First-principles data

Formula, Space group, Case, Functional, Remark, Result, experiment
yttrium cobalt antimonide Y2Co5Sb2, "P4/mmm, no. 123", -, HSE06 hybrid DFT, -, density of states within about 0.2 eV of the Fermi level 0.275 states/eV per atom; spin polarisation near the Fermi level 10.43 %; largest spin moment on one atom 2.165 μB, -
CdSn2S3, I4/mmm, I4mm order, rev-vdW-DF2, -, density of states within about 0.4 eV of the Fermi level 0.088 states/eV per atom; energy relative to the I4/mmm order 0.000 meV/atom, -
Ti2SiWC4, "P3m1, no. 156", -, MACE-MPA-0 (machine-learned potential), -, energy of formation -0.03 eV per atom, -
ordered GaP0.6As0.4, "C2, no. 5", -, DFT (PBEsol), -, volume 21.1 Å³ per atom, -
La2OS2, "P4/nmm, no. 129", -, rVV10, doubtful: the cell is unstable against strain in DFT, elastic constant C11 126.3 GPa; elastic constant C12 45.73 GPa; elastic constant C13 39.90 GPa; elastic constant C33 92.76 GPa; elastic constant C44 -6.59 GPa, -
TiCo5, F-43m, -, EAM (force field), -, volume 12.4 Å³ per atom, -
MnSb4Se7, "C2/m, no. 12", 120° spin-spiral state, DFT (PBEsol), doubtful, energy relative to the parallel start -10.74 meV per Mn atom, -
Np-Ga compound NpGa3, "P4/mmm, no. 123", -, PBEsol+SOC, not the ground state, net moment 0.00 μB per atom, -
zirconium titanium ruthenium nitride Zr2Ti2Ru3N7, "R3m, no. 160", -, PET-OMat-S (machine-learned potential), -, elastic constant C44 145.1 GPa; Poisson's ratio (Hill average) 0.297; longitudinal speed of sound in a polycrystal 7.424 km/s; transverse speed of sound in a polycrystal 3.986 km/s; elastic Debye temperature 607.5 K, -
Pb4SSeTe2, "P4mm, no. 99", -, HSE06 hybrid DFT, -, energy relative to the P4/mmm order -22.06 meV/atom, -
Ni4SnSiO8, F-43m, spins parallel, DFT (PBEsol), -, net moment 0.57 μB per atom, -
hafnium cobalt nickel silicide HfCoNiSi3, "R3m, no. 160", under biaxial strain of +1.5% in the (0001) plane, WC, -, density of states within about 0.2 eV of the Fermi level 0.370 states/eV per atom, -
ordered Ge0.75Si0.25C, "P-6m2, no. 187", -, SCAN, -, computed band gap 1.64 eV, -
SnHg3S4, P-43m, +2% biaxial strain in the (001) plane, HSE06 hybrid DFT, -, volume 28.0 Å³ per atom, -
CaTiO3, P4mm, -, GW (G₀W₀@PBEsol), -, computed band gap 4.12 eV, "CaTiO3 (perovskite, Pnma): band gap = 3.5 eV (approximate)"
ordered Ta0.5Nb0.5, "P4/nmm, no. 129", -, r2SCAN meta-GGA, -, density of states within about 0.4 eV of the Fermi level 1.318 states/eV per atom; energy relative to the Fd-3m order -8.453 meV/atom, -
Hg2Zn3S4Se, "I-4m2, no. 119", -, DFT (PBEsol), -, lattice constant a 3.955 Å; lattice constant c 28.40 Å; density 6.016 g/cm³; mean distance to the nearest neighbour 2.389 Å, -
Ca-Mn-Bi compound CaMn2Bi2, "P-3m1, no. 164", -, N12, not the ground state; doubtful: it relaxed to a cell whose proportions differ from the given one's by over 8%, net moment 1.18 μB per atom, -
ordered In0.625Ga0.375Te, "Pm, no. 6", under biaxial strain of +0.5% in the (001) plane, HSE06 hybrid DFT, -, computed band gap 0.00 eV, -
yttrium scandium selenide YScSe, "P4/nmm, no. 129", under biaxial strain of -1.6% in the (001) plane, r2SCAN meta-GGA, -, volume 21.4 Å³ per atom, -
HfAuZn4, P6/mmm, -0.8% uniaxial strain along [0001], r2SCAN meta-GGA, -, "density of states within about 0.2 eV of the Fermi level 0.330 states/eV per atom; energy relative to the unstrained cell 0.761 meV/atom; uniaxial stress, positive in tension -1.589 GPa", -
CAl4F6O, "R3m, no. 160", -, rVV10, -, volume 18.6 Å³ per atom, -
Ti-W compound Ti4W5, "P-3m1, no. 164", under biaxial strain of +1% in the (10-10) plane, r2SCAN meta-GGA, -, lattice constant c 8.147 Å; density 12.67 g/cm³; mean distance to the nearest neighbour 2.629 Å; shortest distance from Ti to its first shell of neighbours 2.621 Å; longest distance from Ti to its first shell of neighbours 3.192 Å; strain normal to the (10-10) plane -0.996 %, -
gamma-CsPbI3, -, under biaxial strain of +1.5% in the (001) plane, M06-SX, -, computed smallest direct gap 3.511 eV, -